Computed values

Compound & System & Functional & Smallest C–Sn–N bond angle [degrees] & Maximum bond angle θ(C-Sn-N) [degrees] & Angle subtended at Sn by two N atoms [degrees] \\
\hline
gaseous SnMe3(Me-amd) & name: (N,N'-dimethylacetamidinato)trimethyltin & ωB97X-D3(BJ) & 85 & 154 & 54 \\